First-principles data

[MACE-MPA-0 (machine-learned potential)] In5GaAs6 in P-4m2: V/N = 28.7 Å³ per atom
[PBE+U] Rb5GdMo4O16 in P2/m: V/N = 18.9 Å³ per atom
[r2SCAN+rVV10] RbAu in Pm-3m: polycrystalline shear modulus in the Voigt-Reuss-Hill approximation = 10.14 GPa, Young's modulus E in the Hill approximation = 25.76 GPa, elastic constant C11 = 27.52 GPa, elastic constant C12 = 14.33 GPa, elastic constant C44 = 13.52 GPa
[DFT (r2SCAN)] Ti2TaNbRu4 in P4/mmm: length of lattice vector a = 4.405 Å, c-axis length = 6.242 Å, mass density = 10.61 g/cm^3, average nearest-neighbor distance = 2.696 Å
[DFT (PBEsol)] Pb2ZrNbO6 in P4/mmm: V/N = 13.7 Å³ per atom
[PET-OMat-S (machine-learned potential)] MnFeNi2 in Pmmm, -2% biaxial strain in the (001) plane (remark: doubtful: it relaxed to a cell whose proportions differ from the given one's by over 8%): E_strained − E_unstrained = 8.399 meV per atom, mean in-plane stress σ∥ (positive = tensile) = -5.669 GPa
[HSE06@PBE] SrBiO2I in Cmcm, -1.5% uniaxial strain along [100]: calculated band gap = 3.80 eV
[PBE+U] Ba2MnB6O12 in R-3: E_form = -2.96 eV atom⁻¹
[PBE+U] ordered Na0.5Li0.5V2O5 in Pm: highest spin magnetic moment among all atomic sites = 1.020 μB
[SevenNet-l3i5 (machine-learned potential)] TaCrCN in R3m (remark: without LO-TO splitting): highest Γ-point phonon frequency = 744 cm-1
[PET-MAD-S 1.6 (machine-learned potential)] InGa5As6 in Cm: V/N = 23.7 Å³ per atom
[DFT (r2SCAN)] Na2CuFeF6 in P21/c: total magnetic moment per atom = 0.43 μB per atom
[optB88-vdW] ordered Cd0.5Zn0.5Se in P3m1: energy relative to the R3m phase = 4.81 meV per atom
[hybrid DFT (HSE06)] CuInC2O6 in R-3, at 1.5 GPa: calculated direct band gap = 2.110 eV
[DFT (PBEsol)] Zn6SSe5 in Cm: electron band mass = 0.10 mₑ
[DFT (PBE)] RuCoNi2Si8 in P2/m, -4.5% biaxial strain in the (001) plane, other dimensions held: near-Fermi-level density of states (DOS, window half-width ≈ 0.4 eV) = 0.237 states/eV per atom, E_strained − E_unstrained = 69.06 meV per atom, mean in-plane stress σ∥ (positive = tensile) = -20.34 GPa